{"compound": "ilmenite-type manganese metagermanate", "space_group": "R-3, #148", "system": "+2% strain applied along the [0001] axis", "method": "GGA-PBEsol", "mean transverse normal strain [%]": -0.485}
{"compound": "MgCd3Zn2S6", "space_group": "P3m1", "system": "+0.75% uniaxial strain along [1-100]", "method": "GGA-PBE", "mean transverse normal strain [%]": -0.250}
{"compound": "cesium manganese chloride", "space_group": "R-3m, #166", "system": "-3% strain applied along the [1-100] axis", "method": "GGA-PBEsol", "remark": "not the ground state", "mean transverse normal strain [%]": 0.819}
{"compound": "Sr2HfTiO6", "space_group": "P4/m", "system": "-0.5% uniaxial strain along [001]", "method": "GGA-PBEsol", "mean transverse normal strain [%]": 0.145}
{"compound": "Cd6HgTe7", "space_group": "R3m, #160", "system": "+1.5% strain applied along the [0001] axis", "method": "GGA-PBE", "mean transverse normal strain [%]": -0.410}
{"compound": "CaSrO4", "space_group": "I422", "system": "+3% uniaxial strain along [001]", "method": "GGA-PBEsol", "mean transverse normal strain [%]": -0.380}
{"compound": "InGaZnO4", "space_group": "R3m", "system": "-1.5% uniaxial strain along [0001]", "method": "GGA-PBEsol", "mean transverse normal strain [%]": 0.503}
{"compound": "tetragonal ruthenium sesquisilicide", "space_group": "P-4c2, #116", "system": "-4.5% strain applied along the [001] axis", "method": "GGA-PBEsol", "mean transverse normal strain [%]": 1.366}
{"compound": "Sn2Ge5Si5", "space_group": "P3m1, #156", "system": "+3% strain applied along the [11-20] axis", "method": "GGA-PBE", "mean transverse normal strain [%]": -0.587}
{"compound": "Ca2Si3C", "space_group": "R32, #155", "system": "+2.4% strain applied along the [1-100] axis", "method": "GGA-PBE", "mean transverse normal strain [%]": -0.747}
{"compound": "WMo2", "space_group": "P-3m1, #164", "system": "+1.2% strain applied along the [0001] axis", "method": "GGA-PBEsol", "mean transverse normal strain [%]": -0.401}
{"compound": "NiCu8Sb3", "space_group": "I-4m2, #119", "system": "-1% strain applied along the [001] axis", "method": "GGA-PBEsol", "mean transverse normal strain [%]": 0.384}